DFT results

- orthorhombic BPSe4 (P222, orthorhombic), S(Se) (site 1 of 2), 1 in 32: HSE06+D3 theoretical maximum gap around the Fermi energy 2.493 eV, theoretical energy of the lowest unoccupied state relative to the highest occupied state 2.493 eV
- tetragonal YLiB4H16 (P-42m, tetragonal): LDA theoretical maximum gap around the Fermi energy 5.249 eV, theoretical energy of the lowest unoccupied state relative to the highest occupied state 5.249 eV